Simulation summary

unpassivated Ge(100) reconstructed into asymmetric dimers with p(2×2) periodicity, band of the umbrella of CH3 bonded to N (2 modes per cell) at the reacting site after the step SiMe3(NMe2) → SiMe3* + NMe2*, slab model with a cell area of 1.3 nm² by r²SCAN+rVV10 (remark: not checked against measurements; the product may have lower forms) => IR intensity per cell with the field normal to the surface 1.1 km/mol